compound; space group; functional; result
NiMn7(PO4)12; P1; r²SCAN+U; net moment 0.07 μB per atom
NaZrO(PO4); C2/c; r2SCAN; "energy above hull 17 meV/atom; cohesive energy 5.98 eV/atom; density 3.65 g/cm³"
La3O2Se2; C2/m; r2SCAN; "mean Bader charge (La) 1.84 e; mean Bader charge (O) -1.38 e; mean Bader charge (Se) -1.38 e"
TlAg2CaCl8; P2/m; r²SCAN+rVV10 shifted to the HSE06 gap; "calculated onset above band gap 0.00 eV; onset of direct absorption at 10 per μm 0.58 eV; direct absorption at 589 nm 13 per μm"